First-principles data

LDA gives intermetallic ZrAuCuAl (F-43m, #216) (using the ZrNiCuAl cell parameters) a density of states within about 0.2 eV of the Fermi level of 0.330 states/eV per atom.
optB88-vdW gives intermetallic Mn2CoSn (F-43m, #216) ((111) plane strained biaxially by +1%) a density of states within about 0.2 eV of the Fermi level of 1.362 states/eV per atom and a mean Fermi velocity of 2.063 10⁵ m/s.
HSE03+SOC predicts that intermetallic Ti2WIn (P4/mmm, #123) has a density of states within about 0.2 eV of the Fermi level of 0.489 states/eV per atom, a mean Fermi velocity of 4.068 10⁵ m/s, a shear modulus (Hill average) of 72.40 GPa, a Young's modulus (Hill average) of 186.6 GPa, an elastic constant C11 of 253.6 GPa and an elastic constant C12 of 112.4 GPa.
BEEF-vdW gives intermetallic Ru3Ni2Al5 (P2/m, #10) a density of states within about 0.2 eV of the Fermi level of 0.249 states/eV per atom.